| formula | case | theory | remark | result |
|---|---|---|---|---|
| HCHO adsorbed on the Al/Ni termination of NiAl(110) | - | detailed balance with unit sticking on optB88-vdW//rev-vdW-DF2 | the same calculation in rev-vdW-DF2 missed its lab check on binding energies | common logarithm of the desorption rate coefficient k$_{des}$ in s⁻¹ at 200 °C 4.8; common logarithm of the desorption rate coefficient k$_{des}$ in s⁻¹ at 300 °C 6.9; common logarithm of the desorption rate coefficient k$_{des}$ in s⁻¹ at 400 °C 8.4 |
| Cl⁻ production by DEA to gas-phase BCl(NH$_{2}$)$_{2}$ with B(NH$_{2}$)$_{2}$ as the neutral fragment | - | B2GP-PLYP-D3(BJ)//ωB97X-D3(BJ) | not checked against measurements | thermochemical threshold at 0 K 1.73 eV |
| (Y, Al) co-substituted perovskite SrTiO$_{3}$ (6 Y on Sr sites and 6 Al on Ti sites per 8 formula units) | one quasi-random cell, stress-free, space group Pm | DFT (PBEsol) | not checked against measurements | ω$_{min}$ of the optical phonons at Γ (40-atom cell, nonanalytic term excluded) 89 1/cm; ω$_{max}$(Γ) (optical modes, 40-atom cell, no LO-TO splitting) 774 1/cm |
| HfO$_{2}$ with the monoclinic P21/c structure and dual cation substitution by Gd (6.25%) and Nb (6.25%) | σ = 0, single SQS configuration, Hf$_{28}$Gd$_{2}$Nb$_{2}$O$_{64}$ | DFT-LDA | not checked against measurements; 4f levels left out | calculated band gap E$_{g}$ (counting any defect levels) 3.1 eV |
| clean W(110) | reaction OctPO3H2 → C8H18O3P* + H* (by O-H scission; OctPO3H2 = octylphosphonic acid), 1.48 nm² supercell, gas pressure 10 Pa | transition-state theory on r2SCAN+rVV10 | this method missed its lab check on sticking probabilities; crowded by its periodic images | Arrhenius parameter E$_{a}$ for the rate constant from the adsorbed state at 250 °C 0.10 eV; log10(ν / s⁻¹) of the reaction out of the adsorbed state at 250 °C 13.3; common logarithm of the forward reaction rate coefficient (per second, from the adsorbed state) at 250 °C 12.3; log10 of the back-reaction rate constant in s⁻¹ at 250 °C -4.5; log10 of the fraction of impinging molecules that react at 250 °C 0.0 |
| AlMe2Cl adsorbed on bare bixbyite In2O3(111) | molecularly adsorbed at 0.56 per nm² | rev-vdW-DF2//r2SCAN+rVV10 | not checked against measurements | adsorption energy with respect to 1/2 (AlMe2Cl)2(g) -2.04 eV |
| atomic C adsorbed on Si-terminated HfSi(210) (axes b < c < a) | - | rev-vdW-DF2 | the surface itself rearranges | net charge of the adsorbed species by Bader analysis -2.25 e; work function change upon adsorption at one adsorbate per 1.07 nm² -0.01 eV; ω$_{max}$ of the adsorbate (harmonic) 830 1/cm |
| [Zr(CO$_{3}$)(OH)$_{2}$(H$_{2}$O)$_{3}$] dissolved in water | pentagonal bipyramidal, singlet, ligand bound by 2 O; ligand, in any protonation state: carbonate | B3LYP-D4/C-PCM with no outer waters | - | r(O–H) for the most positive H 0.971 angstrom; vibrational ZPE 299.3 kJ/mol; CN(Zr) 7 |
| CCHCHCHCHC(a) → CHCHCHC(a) + CHC(a) on the molybdenum (110) surface | - | harmonic transition-state theory on optB88-vdW//rev-vdW-DF2 | the same calculation in rev-vdW-DF2 missed its lab check on barriers | log10 of the rate constant of the forward reaction in s⁻¹ at 200 °C 7.6; log10 of the rate constant of the forward reaction in s⁻¹ at 300 °C 8.6; log10 of the rate constant of the forward reaction in s⁻¹ at 400 °C 9.3; base-10 logarithm of the per-site reverse rate constant in s⁻¹ at 300 °C and unit coverages 0.0 |
| w-AlN:Sc with Sc at 16.7% of cation sites, filling adjacent (0001) cation layers successively | mechanically free, Al$_{40}$Sc$_{8}$N$_{48}$ cell, lowest of the unconstrained pathways found for reversing the polarization of 48 formula units | HSE06 on r2SCAN+rVV10 geometries | - | calculated band gap E$_{g}$ (at the transition state) 4.5 eV |
| TiN(001)–amorphous HfO$_{2}$–TiN(001) junction with O added at an areal density of 5.2 nm⁻² | Hf atom (bonded to 5 O at 1.88 to 2.15 Å; bonded to the added O; 3.4 Å into the amorphous HfO2 from the electrode's outer plane) at interstitial O (4.3 Å into the amorphous HfO2 from the electrode's outer plane) in a stack | r2SCAN ΔSCF | atoms' shifts narrowly missed their lab check; one small model of the interface; the stack has a lower, rebuilt form; includes a wider rearrangement of the stack; atoms move off their sites; the shift's zero is unsure by a few tenths of an eV; the frozen core made Hf's shifts 21% too large in test molecules | Hf 4f core-level shift (CLS) referenced to the average binding energy 3 to 5.5 Å from the metal in amorphous HfO$_{2}$ with the defect absent -0.63 eV |
| IrCl2 adsorbed on the Al/Ir-terminated IrAl(110) surface | - | rev-vdW-DF2 | - | net charge of the adsorbed species by Bader analysis -1.42 e; work function change upon adsorption at one adsorbate per 1.02 nm² 0.10 eV; ω$_{max}$ of the adsorbate (harmonic) 320 1/cm |
| O segregant at the N-terminated Ir(111)/TiN(111) coincidence interface | lowest-energy interstitial site, 1 solute per 1.02 nm², 16:13 surface-cell coincidence, twist 13.9°, TiN strain 0.8% and 0.8% | r2SCAN meta-GGA | not checked against measurements; an idealized interface, with no sites tried inside the TiN | impurity segregation energy with respect to the substitutional position in bulk Ir (negative = attractive) -2.24 eV |
| P42/nmc tetragonal Hf$_{0.5}$Zr$_{0.5}$O$_{2}$, Dy on 6.25% of cation sites, compensating O vacancies on 1.56% of O sites | σ = 0, single SQS configuration, Hf$_{15}$Zr$_{15}$Dy$_{2}$O$_{63}$ | r2SCAN+rVV10 | this method missed its lab check | energy referenced to the polar Pca21 structure 18.9 meV per formula unit |
| β-Si$_{3}$N$_{4}$ | O-C pair ($\mathrm{O_{N}}$–$\mathrm{C_{Si}}$), charge +1, Cs symmetry, local vibrational mode: the 3rd highest of 3, in a phonon gap | HSE06 at r2SCAN's lattice | its lab check passed, but had no case like this; may lie within the host's longitudinal optical band | mode frequency (harmonic) 769 1/cm |
| non-resonant production of the fragment ion pair B⁺ + SiH$_{3}$⁻ by electron impact on gaseous B(SiH$_{3}$) | - | r2SCAN-D4//ωB97X-D3(BJ) | not checked against measurements; a structure keeps a stray imaginary mode | thermochemical threshold at 0 K 10.00 eV |